Simulation summary

According to LDA, a substitutional sodium impurity at the tin site in yuanjiangite (AuSn) (sublattice concentration 1/16) has a DOS near EF (about ±0.4 eV) of 0.345 states/eV per atom.
At the r2SCAN+SOC level, a substitutional calcium impurity at the strontium site in rhombohedral SrMgPdZn [R3m] (sublattice concentration 1/13) shows a DOS near EF (about ±0.4 eV) of 0.472 states/eV per atom.
According to r2SCAN+rVV10, cubic FeNbF6 [Fm-3m] (remark: doubtful: the run may have ended in a false, metastable or unconverged electronic or spin state) has a DOS near EF (about ±0.4 eV) of 0.558 states/eV per atom and a near-EF spin polarization of -100 %.
At the r2SCAN level, the (110) surface of FeCo2Pt [P4mm] (5.6 Å film) shows a net magnetization of 1.83 μB per atom.
At the HSE06 level, MgBePo2 [P-4m2] shows an arithmetic mean of the Voigt and Reuss shear moduli of 18.38 GPa, an E_VRH of 47.88 GPa, a ν_VRH of 0.302, a longitudinal wave speed cL in a polycrystal of 3.251 km/s, a polycrystalline shear wave velocity of 1.730 km/s and a θD from elastic constants of 184.2 K.
According to r2SCAN, orthorhombic LaTa2N4 [Cmcm] has a DOS near EF (about ±0.4 eV) of 0.164 states/eV per atom.
At the r2SCAN level, orthorhombic Mn4GaAl(100) [Cmmm] (7.8 Å thick layer) (remark: doubtful) shows a DOS near EF (about ±0.2 eV) of 0.409 states/eV per atom, a maximum local spin moment of 3.619 Bohr magnetons and a near-EF spin polarization of -19.02 %.
According to PBEsol, triclinic In3AsSb2 [P1] has a unit-cell parameter a of 4.320 angstrom, a cell length b of 4.321 angstrom and a unit-cell edge length c of 8.468 angstrom.
According to r2SCAN+rVV10, monoclinic Ga2SeS [Pm] has a hole eff. mass (directional harmonic avg.) of 0.395 m0.
At the r2SCAN+D3(BJ) level, a substitutional tin impurity at the indium site (14-fold site) in rhombohedral Ca4MgIn3 [R-3m] (sublattice concentration 1/12) shows a DOS near EF (about ±0.4 eV) of 0.423 states/eV per atom.
At the r2SCAN level, monoclinic In10N2AsP5Sb2 [Pm] (remark: doubtful: it includes the strain energy of another functional's geometry) shows a formation energy from the elements of -0.12 eV/atom.
At the PBEsol level, PbZrO3 [P21/c] shows a calculated maximum bandgap in the neighbourhood of the Fermi energy of 2.886 eV and a calculated energy gap between occupied and unoccupied states of 2.886 eV.
According to BLYP, hexagonal Pt3In2 [P63/mmc] has a DOS near EF (about ±0.4 eV) of 0.226 states/eV per atom.
According to HSE06+D3, monoclinic W2MoS4Te2 [Cm] has an average bond length from S to its 3 closest atoms of 2.399 angstrom.
At the mBEEF level, CaPb2SnTe2S2 [P2/m] (remark: doubtful: the gap is so narrow that the bands may be inverted) shows an electron band mass of 0.18 m0.
At the HSE06 level, monoclinic La4AgZn2Al [C2/m] shows a DOS near EF (about ±0.4 eV) of 0.763 states/eV per atom.